Relaxed structures from a DFT study of Cr in place of Ga at the 180° domain wall on (21-30) in wurtzite GaN

They can include metastable forms and reference structures, such as a clean host or a free molecule. Learned potentials proposed many of the starting structures, and made any amorphous part.

The defect with the wall at one place (CrGa107N108, net moment 3 μB), relaxed in r2SCAN+rVV10:
216
Lattice="10.3488 0 0 0 8.4054 0 -0.0001 2.9988 28.1843" pbc="T T T"
N 2.78 0.238 0.393
N 7.953 0.239 0.394
Ga 4.755 0.255 0.4
Ga 9.929 0.254 0.405
N 0.192 2.025 0.746
Ga 2.168 2.007 0.746
N 5.365 2.026 0.744
Ga 7.342 2.009 0.746
N 2.775 5.653 1.441
N 7.949 5.653 1.442
Ga 4.754 5.657 1.453
Ga 9.929 5.657 1.454
N 0.207 7.447 1.765
Ga 2.146 7.438 1.75
N 5.381 7.448 1.763
Ga 7.32 7.439 1.751
N 2.79 2.648 2.456
Ga 4.732 2.646 2.451
N 7.964 2.648 2.456
Ga 9.906 2.646 2.451
N 0.203 4.439 2.805
Ga 2.147 4.444 2.794
N 5.378 4.439 2.804
Ga 7.321 4.445 2.795
N 2.785 8.05 3.49
Ga 4.732 8.053 3.497
N 7.959 8.05 3.49
Ga 9.906 8.053 3.498
N 0.198 1.447 3.842
Ga 2.147 1.442 3.841
N 5.373 1.447 3.841
Ga 7.321 1.443 3.842
N 2.786 5.046 4.531
Ga 4.733 5.046 4.537
N 7.96 5.046 4.532
Ga 9.907 5.046 4.537
N 0.199 6.847 4.878
Ga 2.149 6.848 4.875
N 5.373 6.848 4.877
Ga 7.323 6.848 4.875
N 2.786 2.047 5.574
Ga 4.736 2.046 5.576
N 7.96 2.047 5.574
Ga 9.911 2.047 5.576
N 0.199 3.848 5.92
Ga 2.146 3.848 5.914
N 5.373 3.849 5.92
Ga 7.32 3.849 5.914
N 2.786 7.448 6.609
N 7.96 7.448 6.609
Ga 4.734 7.452 6.609
Ga 9.909 7.452 6.609
N 0.198 0.845 6.961
Ga 2.145 0.841 6.953
N 5.372 0.845 6.961
Ga 7.32 0.841 6.954
N 2.791 4.455 7.646
N 7.965 4.456 7.647
Ga 4.734 4.45 7.656
Ga 9.909 4.45 7.656
N 0.203 6.247 7.993
Ga 2.145 6.248 8
N 5.378 6.247 7.994
Ga 7.319 6.249 8
N 2.795 1.447 8.688
N 7.969 1.447 8.688
Ga 4.734 1.456 8.701
Ga 9.908 1.456 8.7
N 0.188 3.242 9.009
Ga 2.168 3.237 8.998
N 5.362 3.242 9.01
Ga 7.342 3.237 8.998
N 2.78 6.869 9.706
Ga 4.756 6.887 9.705
N 7.953 6.869 9.706
Ga 9.93 6.888 9.702
Ga 2.169 8.639 10.05
Ga 7.343 8.64 10.051
N 0.194 8.657 10.057
N 5.367 8.656 10.059
Ga 0.258 3.869 10.848
N 2.234 3.851 10.841
Ga 5.433 3.867 10.849
N 7.408 3.852 10.841
Ga 2.846 5.621 11.193
N 4.822 5.639 11.193
Ga 8.02 5.621 11.194
N 9.997 5.64 11.189
Ga 0.259 9.273 11.899
N 2.239 9.266 11.889
Ga 5.434 9.27 11.902
N 7.413 9.266 11.89
Ga 2.868 2.646 12.199
Ga 8.042 2.646 12.199
N 4.807 2.654 12.212
N 9.981 2.656 12.211
Ga 0.282 6.263 12.893
N 2.225 6.261 12.903
Ga 5.456 6.258 12.899
N 7.398 6.261 12.904
Ga 2.867 8.058 13.243
Ga 8.041 8.058 13.244
N 4.81 8.051 13.254
N 9.985 8.056 13.251
Ga 0.282 3.265 13.945
N 2.229 3.256 13.939
Ga 5.457 3.258 13.947
N 7.404 3.256 13.94
Ga 2.868 5.054 14.288
N 4.816 5.057 14.289
Ga 8.042 5.055 14.289
N 9.99 5.064 14.279
Ga 0.281 8.666 14.981
N 2.229 8.659 14.98
Ga 5.455 8.657 14.987
N 7.402 8.657 14.982
Ga 2.865 2.055 15.325
N 4.815 2.053 15.328
Ga 8.039 2.054 15.325
N 9.99 2.062 15.328
Ga 0.283 5.671 16.012
N 2.23 5.659 16.017
Ga 5.449 5.654 16.023
N 7.399 5.656 16.021
Ga 2.867 7.458 16.365
N 4.815 7.455 16.368
Ga 8.04 7.457 16.366
N 9.987 7.467 16.358
Ga 0.28 2.663 17.064
N 2.228 2.653 17.061
Ga 5.45 2.651 17.064
N 7.402 2.652 17.062
Ga 2.853 4.459 17.41
N 4.81 4.453 17.413
Ga 8.039 4.453 17.402
N 9.996 4.479 17.387
Ga 5.449 8.05 18.104
Ga 0.283 8.065 18.087
N 2.23 8.056 18.098
N 7.399 8.051 18.101
Ga 2.865 9.855 18.448
N 4.814 9.852 18.448
Ga 8.039 9.853 18.449
N 9.988 9.866 18.446
N 2.188 5.047 19.144
Ga 5.456 5.044 19.146
Cr 0.222 5.025 19.174
N 7.418 5.039 19.151
Ga 2.853 6.845 19.482
N 4.809 6.843 19.488
Ga 8.04 6.853 19.485
N 9.998 6.873 19.459
Ga 0.28 10.415 20.197
N 2.229 10.437 20.187
Ga 5.445 10.444 20.185
N 7.393 10.435 20.185
Ga 2.85 3.84 20.529
N 4.806 3.843 20.527
Ga 8.037 3.821 20.549
N 9.978 3.773 20.598
Ga 0.281 7.424 21.224
N 2.228 7.437 21.224
Ga 5.449 7.439 21.223
N 7.401 7.435 21.222
Ga 2.866 9.238 21.573
N 4.814 9.241 21.573
Ga 8.039 9.236 21.573
N 9.987 9.213 21.58
Ga 0.28 4.417 22.293
N 2.228 4.434 22.271
Ga 5.445 4.436 22.266
N 7.393 4.434 22.272
Ga 2.865 6.236 22.611
N 4.813 6.239 22.611
Ga 8.038 6.234 22.611
N 9.988 6.224 22.611
Ga 0.274 9.832 23.312
N 2.225 9.837 23.308
Ga 5.451 9.839 23.309
N 7.401 9.838 23.307
Ga 2.868 3.232 23.651
N 4.814 3.236 23.653
Ga 8.041 3.233 23.653
N 9.987 3.224 23.677
Ga 0.277 6.835 24.344
N 2.226 6.834 24.344
Ga 5.453 6.84 24.343
N 7.402 6.834 24.344
Ga 2.867 8.633 24.688
N 4.815 8.637 24.695
Ga 8.042 8.633 24.689
N 9.989 8.631 24.699
Ga 0.28 3.832 25.403
N 2.223 3.841 25.383
Ga 5.453 3.837 25.391
N 7.395 3.841 25.384
Ga 2.868 5.634 25.735
N 4.81 5.634 25.729
Ga 8.042 5.634 25.735
N 9.985 5.631 25.732
Ga 0.279 9.245 26.438
N 2.219 9.238 26.424
Ga 5.454 9.247 26.435
N 7.393 9.238 26.424
Ga 2.846 11.027 26.734
N 4.826 11.033 26.744
Ga 8.02 11.028 26.735
N 10 11.029 26.753
Ga 0.257 6.272 27.441
N 2.234 6.254 27.442
Ga 5.432 6.273 27.439
N 7.408 6.255 27.442
Ga 2.845 8.025 27.786
N 4.82 8.043 27.794
Ga 8.019 8.026 27.787
N 9.994 8.041 27.796

The defect with the wall at one place (CrGa107N108, net moment 3 μB), relaxed in r2SCAN+rVV10:
216
Lattice="10.3488 0 0 0 8.4054 0 -0.0001 2.9988 28.1843" pbc="T T T"
N 2.78 0.234 0.392
N 7.954 0.233 0.39
Ga 9.93 0.249 0.395
Ga 4.755 0.251 0.399
N 0.192 2.02 0.734
Ga 2.168 2.004 0.742
N 5.366 2.023 0.741
Ga 7.342 2.003 0.741
N 2.775 5.646 1.443
N 7.949 5.646 1.442
Ga 9.93 5.649 1.452
Ga 4.755 5.652 1.454
Ga 2.146 7.432 1.748
Ga 7.321 7.432 1.748
N 0.207 7.44 1.756
N 5.382 7.443 1.761
Ga 4.732 2.639 2.449
Ga 9.905 2.635 2.438
N 2.791 2.639 2.453
N 7.963 2.639 2.452
N 0.204 4.423 2.798
Ga 2.147 4.435 2.795
N 5.377 4.432 2.805
Ga 7.321 4.435 2.794
N 2.784 8.039 3.49
Ga 4.731 8.045 3.496
N 7.96 8.04 3.488
Ga 9.908 8.037 3.493
N 0.199 1.435 3.825
Ga 2.147 1.433 3.837
N 5.372 1.438 3.839
Ga 7.32 1.432 3.837
N 2.785 5.031 4.534
Ga 4.732 5.036 4.538
N 7.959 5.031 4.532
Ga 9.906 5.019 4.532
N 0.199 6.814 4.857
Ga 2.148 6.834 4.873
N 5.372 6.838 4.876
Ga 7.322 6.835 4.871
N 2.788 2.037 5.569
Ga 4.739 2.038 5.573
N 7.958 2.037 5.567
Ga 9.905 2.026 5.555
N 0.196 3.826 5.93
Ga 2.147 3.836 5.924
N 5.373 3.839 5.925
Ga 7.323 3.838 5.922
N 2.794 7.434 6.608
Ga 4.742 7.441 6.612
N 7.955 7.434 6.605
Ga 9.903 7.412 6.589
N 0.2 0.782 6.897
Ga 2.149 0.825 6.941
N 5.379 0.84 6.963
Ga 7.335 0.835 6.96
N 2.786 4.443 7.657
Ga 4.737 4.442 7.658
N 7.96 4.445 7.655
Ga 9.906 4.447 7.664
N 0.201 6.244 7.998
Ga 2.15 6.246 8
N 5.373 6.244 8.003
Ga 7.322 6.246 8.002
N 2.768 1.449 8.685
Ga 4.731 1.447 8.691
N 8 1.452 8.685
Cr 9.967 1.464 8.659
N 5.379 3.244 9.044
Ga 7.335 3.246 9.049
N 0.194 3.293 9.096
Ga 2.147 3.26 9.055
N 2.787 6.854 9.733
Ga 4.739 6.854 9.734
N 7.962 6.854 9.732
Ga 9.911 6.86 9.73
N 0.195 8.666 10.083
Ga 2.15 8.653 10.083
N 5.38 8.657 10.076
Ga 7.339 8.661 10.075
N 2.792 3.857 10.782
Ga 4.741 3.854 10.778
N 7.956 3.86 10.784
Ga 9.904 3.878 10.805
N 0.2 5.68 11.137
Ga 2.147 5.658 11.126
N 5.373 5.657 11.124
Ga 7.322 5.661 11.125
N 2.789 9.259 11.812
Ga 4.74 9.257 11.812
N 7.961 9.261 11.814
Ga 9.91 9.271 11.815
N 0.201 2.662 12.174
Ga 2.149 2.655 12.165
N 5.374 2.652 12.165
Ga 7.322 2.655 12.166
N 2.787 6.259 12.86
Ga 4.737 6.257 12.86
N 7.96 6.26 12.86
Ga 9.911 6.271 12.868
N 0.199 8.072 13.207
Ga 2.146 8.061 13.198
N 5.373 8.06 13.2
Ga 7.321 8.061 13.197
N 2.787 3.252 13.898
Ga 4.735 3.256 13.896
N 7.961 3.253 13.899
Ga 9.91 3.26 13.903
N 0.198 5.06 14.248
Ga 2.145 5.052 14.239
N 5.373 5.054 14.245
Ga 7.32 5.052 14.239
N 2.792 8.664 14.931
Ga 4.735 8.658 14.939
N 7.966 8.664 14.931
Ga 9.909 8.663 14.944
N 5.378 2.049 15.28
N 0.204 2.053 15.286
Ga 2.146 2.051 15.288
Ga 7.32 2.051 15.287
N 2.795 5.653 15.975
Ga 4.734 5.662 15.986
N 7.969 5.653 15.975
Ga 9.909 5.664 15.989
Ga 2.168 7.444 16.282
N 5.363 7.448 16.292
Ga 7.343 7.443 16.282
N 0.188 7.45 16.295
N 2.78 2.667 16.994
Ga 4.756 2.685 16.991
N 7.954 2.667 16.995
Ga 9.93 2.687 16.995
Ga 2.169 4.439 17.337
Ga 7.343 4.438 17.336
N 0.194 4.457 17.345
N 5.368 4.455 17.343
Ga 0.259 8.069 18.135
N 2.235 8.052 18.127
Ga 5.433 8.068 18.133
N 7.409 8.051 18.126
Ga 2.846 9.821 18.48
N 4.823 9.839 18.478
Ga 8.02 9.821 18.48
N 9.996 9.84 18.48
Ga 0.26 5.064 19.189
N 2.24 5.059 19.177
Ga 5.434 5.063 19.187
N 7.414 5.058 19.177
Ga 2.868 6.845 19.483
Ga 8.042 6.844 19.483
N 4.807 6.854 19.495
N 9.981 6.854 19.496
Ga 0.282 10.455 20.186
N 2.224 10.456 20.192
Ga 5.456 10.455 20.186
N 7.398 10.456 20.192
Ga 2.868 3.848 20.528
N 4.811 3.842 20.537
Ga 8.042 3.848 20.528
N 9.985 3.843 20.538
Ga 0.282 7.455 21.231
N 2.229 7.451 21.224
Ga 5.456 7.454 21.231
N 7.404 7.45 21.224
Ga 2.867 9.248 21.576
Ga 8.042 9.248 21.576
N 4.816 9.253 21.575
N 9.99 9.253 21.575
Ga 0.281 4.444 22.271
N 2.229 4.444 22.267
Ga 5.456 4.444 22.271
N 7.403 4.444 22.266
Ga 2.865 6.246 22.608
N 4.816 6.246 22.609
Ga 8.04 6.246 22.608
N 9.99 6.246 22.609
Ga 0.278 9.847 23.311
N 2.228 9.848 23.309
Ga 5.452 9.847 23.311
N 7.403 9.848 23.309
Ga 2.868 3.244 23.648
Ga 8.043 3.244 23.647
N 4.816 3.244 23.652
N 9.99 3.244 23.652
Ga 0.28 6.845 24.342
N 2.228 6.841 24.344
Ga 5.454 6.845 24.343
N 7.403 6.841 24.343
Ga 2.869 8.639 24.688
N 4.816 8.643 24.695
Ga 8.043 8.639 24.687
N 9.99 8.643 24.694
Ga 0.28 3.84 25.39
N 2.223 3.846 25.381
Ga 5.454 3.841 25.39
N 7.397 3.846 25.381
Ga 2.869 5.639 25.733
N 4.811 5.638 25.727
Ga 8.043 5.639 25.733
N 9.985 5.637 25.725
Ga 0.28 9.248 26.435
N 2.219 9.24 26.424
Ga 5.454 9.249 26.436
N 7.394 9.239 26.423
Ga 2.846 11.03 26.731
N 4.826 11.036 26.742
Ga 8.02 11.03 26.73
N 10 11.034 26.739
Ga 0.259 6.272 27.436
N 2.235 6.255 27.44
Ga 5.432 6.273 27.439
N 7.408 6.254 27.44
Ga 2.845 8.025 27.786
N 4.821 8.043 27.793
Ga 8.02 8.024 27.785
N 9.995 8.041 27.791

The defect with the wall at one place (CrGa107N108, net moment 3 μB), relaxed in r2SCAN+rVV10:
216
Lattice="10.3488 0 0 0 8.4054 0 -0.0001 2.9988 28.1843" pbc="T T T"
N 2.78 0.244 0.389
N 7.954 0.244 0.389
Ga 4.755 0.261 0.397
Ga 9.93 0.261 0.397
N 0.192 2.031 0.742
Ga 2.168 2.013 0.744
N 5.366 2.032 0.742
Ga 7.343 2.014 0.744
N 2.775 5.659 1.439
N 7.949 5.659 1.439
Ga 4.755 5.663 1.45
Ga 9.929 5.664 1.45
Ga 2.146 7.445 1.747
Ga 7.32 7.445 1.747
N 0.207 7.454 1.759
N 5.381 7.454 1.76
Ga 4.732 2.652 2.448
Ga 9.906 2.652 2.448
N 2.79 2.654 2.454
N 7.964 2.654 2.454
N 0.203 4.445 2.801
N 5.378 4.445 2.802
Ga 2.147 4.45 2.792
Ga 7.321 4.45 2.792
N 2.785 8.056 3.486
Ga 4.732 8.059 3.494
N 7.959 8.056 3.486
Ga 9.906 8.06 3.493
Ga 2.147 1.448 3.839
Ga 7.321 1.449 3.839
N 0.198 1.453 3.839
N 5.372 1.452 3.84
N 2.785 5.052 4.528
Ga 4.732 5.052 4.534
N 7.959 5.052 4.529
Ga 9.907 5.053 4.533
N 0.198 6.854 4.873
Ga 2.148 6.854 4.872
N 5.372 6.853 4.874
Ga 7.322 6.855 4.872
N 2.785 2.053 5.572
Ga 4.735 2.052 5.574
N 7.96 2.053 5.572
Ga 9.91 2.054 5.573
N 0.198 3.856 5.915
Ga 2.145 3.855 5.911
N 5.372 3.854 5.918
Ga 7.32 3.855 5.912
N 2.785 7.454 6.606
Ga 4.733 7.458 6.606
N 7.959 7.455 6.606
Ga 9.908 7.46 6.604
Ga 2.144 0.847 6.952
N 5.372 0.85 6.96
Ga 7.319 0.848 6.952
N 0.197 0.852 6.959
N 2.791 4.462 7.643
N 7.964 4.462 7.645
Ga 4.733 4.455 7.654
Ga 9.908 4.459 7.651
N 0.202 6.257 7.99
Ga 2.144 6.255 7.997
N 5.376 6.252 7.992
Ga 7.318 6.255 7.996
N 2.794 1.45 8.687
Ga 4.732 1.46 8.699
N 7.968 1.453 8.688
Ga 9.908 1.467 8.699
Ga 2.169 3.241 8.993
N 5.36 3.246 9.008
Ga 7.339 3.243 8.996
N 0.191 3.252 8.999
N 2.778 6.874 9.704
Ga 4.755 6.891 9.703
N 7.95 6.875 9.702
Ga 9.926 6.901 9.697
Ga 7.34 8.645 10.049
Ga 2.167 8.645 10.051
N 0.191 8.669 10.06
N 5.365 8.661 10.059
Ga 0.263 3.886 10.84
N 2.237 3.854 10.836
Ga 5.427 3.867 10.849
N 7.403 3.854 10.841
Ga 2.847 5.623 11.19
N 4.822 5.641 11.189
Ga 8.02 5.624 11.189
N 9.996 5.653 11.179
Ga 0.262 9.284 11.907
N 2.24 9.266 11.893
Ga 5.429 9.27 11.904
N 7.413 9.266 11.891
Ga 8.041 2.646 12.191
Ga 2.854 2.651 12.204
N 4.801 2.655 12.216
N 9.985 2.681 12.193
Ga 0.287 6.272 12.88
N 2.228 6.259 12.9
Ga 5.453 6.252 12.898
N 7.395 6.256 12.901
Ga 2.868 8.053 13.245
Ga 8.041 8.053 13.244
N 4.811 8.046 13.253
N 9.984 8.062 13.25
N 2.188 3.247 13.947
N 7.422 3.241 13.949
Cr 0.222 3.234 13.978
Ga 5.462 3.248 13.951
Ga 2.854 5.043 14.284
N 4.811 5.045 14.287
Ga 8.043 5.054 14.284
N 10 5.083 14.255
Ga 0.285 8.611 15
N 2.232 8.634 14.988
Ga 5.45 8.643 14.989
N 7.396 8.633 14.986
Ga 2.851 2.038 15.328
N 4.809 2.042 15.326
Ga 8.039 2.02 15.345
N 9.984 1.969 15.391
Ga 0.284 5.625 16.022
N 2.231 5.637 16.025
Ga 5.452 5.638 16.022
N 7.404 5.635 16.021
Ga 2.868 7.437 16.374
N 4.817 7.439 16.373
Ga 8.041 7.436 16.372
N 9.989 7.411 16.381
Ga 0.284 2.616 17.09
N 2.231 2.632 17.072
Ga 5.448 2.635 17.066
N 7.397 2.632 17.07
Ga 2.867 4.435 17.411
N 4.816 4.438 17.41
Ga 8.041 4.433 17.409
N 9.991 4.422 17.409
Ga 0.278 8.031 18.109
N 2.228 8.036 18.107
Ga 5.455 8.038 18.107
N 7.404 8.037 18.106
Ga 2.868 9.836 18.456
N 4.816 9.839 18.453
Ga 8.041 9.837 18.456
N 9.989 9.827 18.475
Ga 0.279 5.032 19.143
N 2.228 5.036 19.143
Ga 5.455 5.037 19.144
N 7.404 5.035 19.142
Ga 2.866 6.836 19.493
N 4.816 6.838 19.492
Ga 8.042 6.836 19.492
N 9.99 6.831 19.496
Ga 0.28 10.436 20.198
N 2.23 10.44 20.189
Ga 5.454 10.441 20.187
N 7.402 10.44 20.188
Ga 2.867 3.836 20.53
N 4.816 3.837 20.53
Ga 8.041 3.836 20.53
N 9.991 3.834 20.532
Ga 0.279 7.437 21.227
N 2.229 7.439 21.225
Ga 5.454 7.439 21.225
N 7.403 7.439 21.224
Ga 2.867 9.239 21.574
N 4.816 9.24 21.574
Ga 8.041 9.239 21.574
N 9.99 9.237 21.581
Ga 0.279 4.437 22.265
N 2.228 4.439 22.263
Ga 5.454 4.438 22.264
N 7.403 4.439 22.262
Ga 2.867 6.239 22.611
N 4.816 6.239 22.611
Ga 8.041 6.239 22.611
N 9.99 6.237 22.613
Ga 0.278 9.841 23.312
N 2.229 9.843 23.308
Ga 5.452 9.842 23.308
N 7.402 9.843 23.307
Ga 2.869 3.239 23.646
N 4.816 3.24 23.65
Ga 8.043 3.239 23.646
N 9.99 3.239 23.651
Ga 0.28 6.843 24.344
N 2.228 6.839 24.343
Ga 5.454 6.843 24.343
N 7.403 6.839 24.343
Ga 2.869 8.638 24.688
N 4.816 8.641 24.694
Ga 8.043 8.638 24.688
N 9.99 8.64 24.697
Ga 0.28 3.841 25.388
N 2.223 3.847 25.378
Ga 5.454 3.841 25.387
N 7.397 3.847 25.378
Ga 2.869 5.639 25.734
N 4.811 5.638 25.728
Ga 8.043 5.639 25.734
N 9.985 5.637 25.729
N 2.22 9.244 26.422
N 7.394 9.244 26.422
Ga 0.28 9.252 26.435
Ga 5.455 9.253 26.434
Ga 2.846 11.034 26.73
N 4.826 11.039 26.741
Ga 8.021 11.034 26.73
N 10 11.039 26.742
Ga 0.258 6.278 27.439
N 2.235 6.26 27.44
Ga 5.433 6.278 27.438
N 7.409 6.26 27.439
Ga 2.845 8.031 27.784
N 4.821 8.048 27.792
Ga 8.02 8.031 27.784
N 9.995 8.047 27.793

The defect with the wall at one place (CrGa107N108, net moment 3 μB), relaxed in r2SCAN+rVV10:
216
Lattice="10.3488 0 0 0 8.4054 0 -0.0001 2.9988 28.1843" pbc="T T T"
N 2.781 0.241 0.391
N 7.955 0.241 0.392
Ga 4.757 0.258 0.398
Ga 9.931 0.258 0.398
N 0.193 2.029 0.74
Ga 2.169 2.011 0.742
N 5.367 2.029 0.741
Ga 7.343 2.01 0.743
N 2.776 5.652 1.44
N 7.951 5.652 1.441
Ga 4.756 5.657 1.452
Ga 9.931 5.657 1.451
Ga 2.148 7.438 1.747
Ga 7.322 7.438 1.748
N 0.209 7.447 1.759
N 5.383 7.448 1.76
Ga 4.734 2.644 2.448
Ga 9.908 2.644 2.447
N 2.792 2.646 2.454
N 7.966 2.646 2.455
N 0.205 4.437 2.801
Ga 2.149 4.442 2.792
N 5.38 4.437 2.803
Ga 7.323 4.442 2.793
N 2.787 8.044 3.489
Ga 4.734 8.048 3.496
N 7.961 8.044 3.49
Ga 9.908 8.047 3.495
N 0.2 1.441 3.834
Ga 2.149 1.437 3.836
N 5.375 1.442 3.836
Ga 7.323 1.437 3.837
N 2.788 5.039 4.531
Ga 4.735 5.04 4.536
N 7.962 5.039 4.532
Ga 9.909 5.039 4.534
N 0.201 6.84 4.875
Ga 2.151 6.841 4.873
N 5.375 6.842 4.877
Ga 7.326 6.841 4.875
N 2.788 2.037 5.567
Ga 4.737 2.036 5.57
N 7.962 2.037 5.57
Ga 9.911 2.034 5.568
N 0.201 3.834 5.912
Ga 2.151 3.837 5.914
N 5.375 3.837 5.918
Ga 7.324 3.837 5.916
N 2.788 7.438 6.611
Ga 4.739 7.439 6.614
N 7.963 7.438 6.613
Ga 9.914 7.436 6.613
Ga 2.148 0.834 6.948
N 0.2 0.834 6.951
N 5.376 0.837 6.955
Ga 7.324 0.835 6.952
N 2.789 4.432 7.648
Ga 9.91 4.432 7.642
Ga 4.737 4.438 7.65
N 7.962 4.432 7.651
N 0.2 6.227 7.994
Ga 2.148 6.229 7.99
N 5.375 6.236 7.999
Ga 7.322 6.232 7.993
N 2.796 1.44 8.68
Ga 4.738 1.435 8.693
N 7.968 1.438 8.688
Ga 9.913 1.426 8.692
N 0.207 3.225 9.024
Ga 2.148 3.231 9.036
N 5.38 3.232 9.037
Ga 7.322 3.231 9.041
N 2.799 6.828 9.726
Ga 4.737 6.842 9.74
N 7.97 6.833 9.73
Ga 9.91 6.83 9.735
N 0.202 8.607 10.025
Ga 2.178 8.62 10.026
N 5.361 8.63 10.048
Ga 7.342 8.624 10.038
N 2.776 3.851 10.745
Ga 4.752 3.869 10.748
N 7.959 3.853 10.748
Ga 9.934 3.86 10.732
N 0.191 5.631 11.107
Ga 2.167 5.622 11.093
N 5.368 5.638 11.102
Ga 7.344 5.623 11.096
Ga 0.264 9.223 11.866
N 2.24 9.232 11.87
N 7.397 9.238 11.883
Ga 5.424 9.257 11.889
Ga 2.829 2.602 12.233
N 4.814 2.624 12.238
Ga 8.018 2.596 12.226
N 10.001 2.568 12.187
N 2.239 6.254 12.931
Ga 5.428 6.255 12.945
N 7.41 6.253 12.934
Ga 0.262 6.263 12.953
Ga 2.867 8.039 13.24
Ga 8.039 8.039 13.242
N 9.977 8.048 13.25
N 4.805 8.046 13.255
Ga 5.457 3.25 13.939
Cr 0.228 3.271 13.905
N 2.186 3.255 13.937
N 7.411 3.256 13.942
Ga 2.852 5.047 14.293
N 4.802 5.039 14.299
Ga 8.04 5.064 14.301
N 9.982 5.099 14.349
Ga 0.279 8.663 14.982
N 2.226 8.654 14.978
Ga 5.451 8.659 14.988
N 7.4 8.655 14.981
Ga 8.037 2.046 15.335
Ga 2.849 2.052 15.325
N 4.806 2.054 15.328
N 9.99 2.059 15.325
N 2.23 5.658 16.033
Ga 5.447 5.653 16.032
N 7.393 5.656 16.034
Ga 0.284 5.678 16.058
Ga 2.863 7.461 16.37
N 4.813 7.457 16.371
Ga 8.038 7.458 16.373
N 9.987 7.479 16.385
Ga 0.277 2.665 17.06
N 2.225 2.655 17.063
Ga 5.447 2.652 17.063
N 7.399 2.654 17.064
Ga 2.864 4.455 17.415
N 4.812 4.452 17.416
Ga 8.037 4.456 17.415
N 9.986 4.462 17.422
Ga 0.277 8.071 18.113
N 2.227 8.059 18.106
Ga 5.451 8.057 18.106
N 7.399 8.059 18.107
Ga 2.864 9.86 18.451
N 4.813 9.858 18.451
Ga 8.039 9.86 18.453
N 9.987 9.871 18.454
N 2.226 5.055 19.148
Ga 5.452 5.054 19.148
N 7.4 5.055 19.148
Ga 0.277 5.058 19.153
Ga 2.864 6.857 19.491
N 4.813 6.856 19.492
Ga 8.039 6.857 19.492
N 9.988 6.861 19.494
Ga 0.277 10.463 20.188
N 2.227 10.458 20.186
Ga 5.451 10.457 20.186
N 7.401 10.458 20.186
Ga 2.865 3.854 20.532
N 4.814 3.853 20.532
Ga 8.039 3.853 20.533
N 9.987 3.856 20.537
Ga 0.278 7.457 21.228
N 2.227 7.455 21.226
Ga 5.452 7.455 21.225
N 7.401 7.455 21.226
Ga 2.865 9.256 21.571
N 4.814 9.256 21.572
Ga 8.039 9.256 21.572
N 9.989 9.258 21.573
Ga 0.278 4.452 22.268
N 2.227 4.452 22.266
Ga 5.452 4.451 22.265
N 7.401 4.452 22.266
Ga 2.865 6.253 22.611
N 4.814 6.252 22.611
Ga 8.04 6.253 22.611
N 9.989 6.254 22.612
Ga 0.277 9.854 23.309
N 2.227 9.854 23.307
Ga 5.451 9.853 23.308
N 7.402 9.854 23.307
Ga 2.868 3.249 23.647
Ga 8.042 3.249 23.647
N 4.815 3.25 23.651
N 9.989 3.251 23.652
N 2.228 6.848 24.345
N 7.402 6.848 24.345
Ga 0.279 6.853 24.344
Ga 5.454 6.852 24.343
Ga 2.869 8.646 24.686
N 4.816 8.65 24.693
Ga 8.043 8.646 24.687
N 9.99 8.651 24.694
Ga 0.28 3.847 25.389
Ga 5.454 3.847 25.389
N 2.223 3.852 25.38
N 7.397 3.852 25.38
Ga 2.869 5.645 25.733
N 4.811 5.644 25.727
Ga 8.043 5.645 25.733
N 9.985 5.644 25.727
N 2.22 9.247 26.423
N 7.394 9.247 26.423
Ga 0.28 9.256 26.434
Ga 5.455 9.256 26.434
Ga 2.847 11.037 26.73
N 4.826 11.042 26.741
Ga 8.021 11.037 26.731
N 10.001 11.042 26.741
Ga 0.259 6.279 27.438
N 2.235 6.261 27.441
Ga 5.433 6.279 27.438
N 7.41 6.26 27.441
Ga 2.846 8.032 27.784
N 4.822 8.049 27.791
Ga 8.02 8.032 27.784
N 9.996 8.049 27.791
